MnSc2Mg [P4/mmm], (110) surface plane, film 8.9 angstroms in thickness; LDA; mean density of states in a window of roughly ±0.2 eV centred on E_F: 1.132 states/eV per atom; spin polarization P close to the Fermi level: -19.06 %; highest spin moment of any atom: 2.226 μB
Pt5RhTa6 [Immm], (001) surface plane, film 5.9 angstroms in thickness; r2SCAN; mean density of states in a window of roughly ±0.2 eV centred on E_F: 0.698 states/eV per atom
Ni3GeSe4 [I-42m], (100) surface plane, film 13.4 angstroms in thickness; HISS; mean density of states in a window of roughly ±0.2 eV centred on E_F: 0.442 states/eV per atom
TaZr3N2 [Cmcm], (100) surface plane, film 11.4 angstroms in thickness; HISS; mean density of states in a window of roughly ±0.2 eV centred on E_F: 0.451 states/eV per atom
Al2Mo3Ti3 [R32], (10-10) surface plane, film 8.1 angstroms in thickness; r2SCAN; mean density of states in a window of roughly ±0.2 eV centred on E_F: 0.928 states/eV per atom
W3MoC4 [Imm2], (100) surface, 4.3 Å film; r2SCAN; mean density of states in a window of roughly ±0.2 eV centred on E_F: 0.643 states/eV per atom
In4Ag [I4/m], (110) surface plane, film 9.8 angstroms in thickness; r2SCAN (remark: doubtful: the k-mesh, or the interpolation on it, may be too coarse); mean density of states in a window of roughly ±0.2 eV centred on E_F: 0.410 states/eV per atom
MoTiC [I4_1md]; r²SCAN+SOC; mean density of states in a window of roughly ±0.2 eV centred on E_F: 0.648 states/eV per atom
Ni3In [P63/mmc], (0001) surface, 8.3 Å film; HSE12s; mean density of states in a window of roughly ±0.2 eV centred on E_F: 0.263 states/eV per atom; spin polarization P close to the Fermi level: -13.88 %; highest spin moment of any atom: 0.988 μB
FePd2Zn [P4/mmm], (110) surface, 3.9 Å film; r2SCAN; mean density of states in a window of roughly ±0.2 eV centred on E_F: 0.709 states/eV per atom; spin polarization P close to the Fermi level: -60.50 %; highest spin moment of any atom: 3.276 μB
CuNi2Co2, (10-10)-cut slab, about 8 Å thick, orientation given in the ordered crystal's axes, with iridium in place of the outermost nickel; HSE12s; mean density of states in a window of roughly ±0.2 eV centred on E_F: 0.251 states/eV per atom; spin polarization P close to the Fermi level: 4.24 %; highest spin moment of any atom: 2.292 μB
W3GaAl3Ge2 [C2], (001) surface, 13.3 Å film; r2SCAN; mean density of states in a window of roughly ±0.2 eV centred on E_F: 0.406 states/eV per atom
BaPt2In [P63/mmc]; rMS-RPBEl (remark: doubtful); mean density of states in a window of roughly ±0.2 eV centred on E_F: 0.400 states/eV per atom
AuBaO2 [P6_3/mmc], (11-20) surface plane, film 4.2 angstroms in thickness; PBEsol (remark: doubtful: a missing or small moment may come from starting with too little spin, or none); mean density of states in a window of roughly ±0.2 eV centred on E_F: 1.645 states/eV per atom
Al4NiPt2 [R-3m], (10-10) surface plane, film 4.8 angstroms in thickness; LDA; mean density of states in a window of roughly ±0.2 eV centred on E_F: 0.435 states/eV per atom
MnAgO2 [C2/m], (100) surface plane, film 10.7 angstroms in thickness; LDA (remark: not the ground state); mean density of states in a window of roughly ±0.2 eV centred on E_F: 0.098 states/eV per atom; spin polarization P close to the Fermi level: 58.51 %; highest spin moment of any atom: 3.549 μB
Ga3ZnCo4 [R-3m]; HSE06; mean density of states in a window of roughly ±0.2 eV centred on E_F: 0.188 states/eV per atom
GeSi8C [R3m]; optB88-vdW; mean density of states in a window of roughly ±0.2 eV centred on E_F: 0.053 states/eV per atom
InCo2Y [Pmma], (001) surface plane, film 7.1 angstroms in thickness; HSE06; mean density of states in a window of roughly ±0.2 eV centred on E_F: 0.396 states/eV per atom; spin polarization P close to the Fermi level: 1.94 %; highest spin moment of any atom: 2.066 μB
MoPd5 [Cmmm], (010) surface, 17.4 Å film; r2SCAN; mean density of states in a window of roughly ±0.2 eV centred on E_F: 0.851 states/eV per atom
Ir3W, (100)-cut slab, t_film ≈ 9 Å, surface ∥ parent {0001}_hex, Co replacing the outermost Ir; HISS; mean density of states in a window of roughly ±0.2 eV centred on E_F: 0.350 states/eV per atom; spin polarization P close to the Fermi level: -6.56 %; highest spin moment of any atom: 2.039 μB
Nb5Mo [Cmmm]; SG4; mean density of states in a window of roughly ±0.2 eV centred on E_F: 1.176 states/eV per atom
Zn4Au2Zr3, (001)-cut slab, approximately 14 Å in thickness, {10-11}-oriented in the parent hexagonal frame, mercury in place of the outermost zinc; HSE06; mean density of states in a window of roughly ±0.2 eV centred on E_F: 0.468 states/eV per atom
Mg4Rh2SnGe [P-6m2], (11-20) surface, 6.6 Å film; PBEsol; mean density of states in a window of roughly ±0.2 eV centred on E_F: 0.575 states/eV per atom
Pd5Pt2 [C2/m], (001) surface plane, film 12.2 angstroms in thickness; HSE12s; mean density of states in a window of roughly ±0.2 eV centred on E_F: 1.097 states/eV per atom
TiRhZn [P-3m1], (11-20) surface, 8.7 Å film; r²SCAN+rVV10; mean density of states in a window of roughly ±0.2 eV centred on E_F: 0.627 states/eV per atom
Zr2TaGe2 [P4/mbm]; HSE06; mean density of states in a window of roughly ±0.2 eV centred on E_F: 0.310 states/eV per atom
IrNi3 [P4/mmm]; rev-vdW-DF2+SOC; mean density of states in a window of roughly ±0.2 eV centred on E_F: 1.719 states/eV per atom; highest spin moment of any atom: 0.528 μB; largest magnitude of the atomic orbital moment μ_L: 0.046 μB
ordered Hf1.5Zr0.5BiAs [P3m1], (11-20) surface plane, film 5.9 angstroms in thickness; r2SCAN; mean density of states in a window of roughly ±0.2 eV centred on E_F: 0.382 states/eV per atom
Ir4Ti4Zr5 [I4/m], (110) surface plane, film 7.5 angstroms in thickness; LDA; mean density of states in a window of roughly ±0.2 eV centred on E_F: 1.447 states/eV per atom
Sc4SbBi3 [P2/c], (010) surface, 8.3 Å film; TASK; mean density of states in a window of roughly ±0.2 eV centred on E_F: 0.129 states/eV per atom
In3PdRu2Sc3 [P-62m]; HSE06; mean density of states in a window of roughly ±0.2 eV centred on E_F: 0.637 states/eV per atom